orthorhombic HYO2 [Pmn21] | DFT-PBE | volume: 11.7 Å³ per atom
tetragonal TaP [I41md] | DFT-PBEsol | volume: 15.5 Å³ per atom
orthorhombic Ru3Rh [Imm2] | PET-OMat-S (machine-learned potential) | volume: 13.8 Å³ per atom
monoclinic NaAgH2F4 [C2/m] | SevenNet-0 (machine-learned potential) | volume: 13.4 Å³ per atom
tetragonal In3AsSb2 [I-4m2] | DFT-PBE | volume: 34.2 Å³ per atom
Be2CdZnTe4 [Cm] | revPBE+D3 | volume: 26.4 Å³ per atom
trigonal Ga3P2As [P3m1] | DFT-PBEsol | volume: 20.9 Å³ per atom
rhombohedral PdAu2Cu3Sn6 [R3] | DFT-PBEsol | volume: 20.0 Å³ per atom